First-principles data

Ba$_{2}$Cu$_{2}$HfSe$_{5}$ in C2/m | r2SCAN meta-GGA | average nearest-neighbor distance for selenium atoms 2.427 Å
GeSn4C in Cm | r2SCAN meta-GGA | a 13.77 Å | b lattice parameter 4.132 Å | cell length c 5.988 Å | ρ 6.016 g/cm³ | mean nearest-neighbour distance 2.306 Å | lattice angle β of the conventional cell 115.0 °
MgGaAlO$_{4}$ in Imma, in the MgInAlO$_{4}$ lattice | DFT (PBEsol) | lowest zone-center optical phonon frequency (negative if imaginary) 138.0 cm⁻¹
BaSrZn in P4/mmm | DFT (PBEsol) | average DOS within approximately ±0.2 eV of the Fermi level 0.903 states/eV per atom | G$_{VRH}$ 12.21 GPa | polycrystalline Young's modulus (Hill) 29.83 GPa | c$_{11}$ 39.45 GPa | c$_{12}$ 8.19 GPa | c$_{13}$ 10.08 GPa